Computed values

PBEsol+DMFT run on MnRh2Pd6 [C2/m] (remark: not the ground state) finished: largest lasting moment of a d shell in the paramagnet = 4.028 μB, largest instantaneous moment of a d shell = 4.119 μB